DFT-PBE run on Ta₂Hf₃Mn₂O₁₃ (space group C2/m) finished: magnetization = 0.00 T
DFT-r2SCAN run on CoNi₃NaO₅ (space group P2/m) finished: calculated smallest direct band-gap energy E_g,dir = 1.24 eV
DFT-r2SCAN run on Co₄HfSi₂ (space group P4₂/mnm) finished: ρ = 8.97 g/cm3, energy relative to competing phases = 79 meV/atom, cohesive energy E_c = 5.40 eV atom⁻¹, electronic DOS g(E_F) = 0.70 per eV per atom
r2SCANh run on LuAsO4 (space group I41/a) finished: net magnetization = 0.00 Bohr magnetons per atom
r2SCAN+rVV10 run on ordered CsRb₂Sb₀.₅P₀.₅ (space group R3̄m) finished: net magnetization = 0.00 Bohr magnetons per atom
DFT-r2SCAN run on RhTcSrSi₂ (space group P4/nmm), no spin finished: G-modulus = 59.2 GPa, E = 144 GPa
r2SCAN+rVV10 run on cubic antiperovskite Ca₃SbN finished: ρ = 3.77 g/cm3, cohesive energy E_c = 4.18 eV atom⁻¹
DFT-r2SCAN run on (CH4O)(Cl2) (space group P21) finished: net magnetization = 0.00 Bohr magnetons per atom
DFT-PBEsol run on NaVWO6 (space group Cm) finished: calculated E_gap = 2.90 eV
r2SCAN+U+rVV10 run on V₂Rb₂HCl₅ (space group Amm2) finished: V/N = 23.9 Å³ per atom
DFT-r2SCAN run on AlLiSiO₄ (space group Imma) finished: G-modulus = 142.6 GPa, E = 348 GPa
DFT-HSE06 run on TlNO2 (space group Amm2) finished: calculated E_gap = 2.17 eV